Simulation summary

| Crystal | System | Functional | Remark | Electron barrier (interface that the polarization points away from) [eV] | Electron barrier (interface that the polarization points toward) [eV] | Hole barrier (interface that the polarization points away from) [eV] | Hole barrier (interface that the polarization points toward) [eV] |
|---|---|---|---|---|---|---|---|
| a shorted capacitor of polar (Pca21) Hf0.5Zr0.5O2 (001) between Ti-ended TiN(111) electrodes | 8 cation planes thick, ordered alloy, rock-salt TiN strained to fit the film, abrupt single-domain model, polarization counted from cubic fluorite, with Nb in place of all the outermost cations and 1/2 O added for each outermost cation at its top interface, polarized away from the top interface | LDA on r2SCAN+rVV10 geometries | the same calculation in HSE06 missed its lab check; the film became distorted at an interface | 1.41 | 0.24 | 2.55 | 3.72 |
| shorted metal-ferroelectric-metal structure of Pca2_1 Hf₀.₅Zr₀.₅O₂(111) with Ru(0001) as top and bottom electrodes | 6 cation planes thick, ordered alloy, hcp Ru strained to fit the film, abrupt single-domain model, polarization counted from cubic fluorite, with Zn in place of all the outermost cations and 1 O removed for each outermost cation at its top interface, polarized away from the top interface | PBEsol with a finer k-mesh on r2SCAN+rVV10 geometries | the same calculation in HSE06 missed its lab check | 2.60 | 1.70 | 1.40 | 2.31 |